Calculated properties

Ba<sub>2</sub>TaZrO<sub>6</sub> (#123) by LDA => density of states within about 0.4 eV of the Fermi level 0.181 states/eV per atom
Ge<sub>7</sub>Si (#146) by PBEsol (remark: doubtful) => density of states within about 0.4 eV of the Fermi level 0.181 states/eV per atom
Ag<sub>3</sub>Al<sub>4</sub> (#139), Au at the Ag position (AuAg) (next to 12 Ag), on 1 of 15 sublattice sites by r2SCAN => density of states within about 0.4 eV of the Fermi level 0.286 states/eV per atom
MoTaTe<sub>4</sub> (#187), neutral Mo-on-Ta antisite (MoTa), 24 atoms per supercell by PBEsol (remark: doubtful: the cells may differ in a second way, such as a distortion that only some of them made, so their differences needn't come from the stated change) => density of states within about 0.4 eV of the Fermi level 0.352 states/eV per atom
LiPtGa<sub>2</sub> (#225) by AM05 => density of states within about 0.4 eV of the Fermi level 0.233 states/eV per atom
WZrSeTe<sub>3</sub> (#156), neutral missing Te atom (VTe) (site 3 of 3), 24 atoms per supercell by PBE => density of states within about 0.4 eV of the Fermi level 0.483 states/eV per atom
B2 RhAl (#221), Ir at the Rh position (IrRh), on 1 of 16 sublattice sites by PBE => density of states within about 0.4 eV of the Fermi level 0.303 states/eV per atom
Zr<sub>2</sub>CSn MAX phase, Ge at the Sn position (GeSn), with 25% germanium by r2SCAN => density of states within about 0.4 eV of the Fermi level 0.358 states/eV per atom